Computed values

Crystal	Symmetry	Method	Result
monoclinic Ni2Pt8Zn	C2/m, no. 12	r2SCAN	mean Bader charge (Ni) 0.52 e; mean Bader charge (Pt) -0.23 e; mean Bader charge (Zn) 0.78 e
tetragonal LaPdSi3	I4mm, no. 107	r2SCAN	mean Bader charge (La) 1.56 e; mean Bader charge (Pd) -1.16 e; mean Bader charge (Si) -0.13 e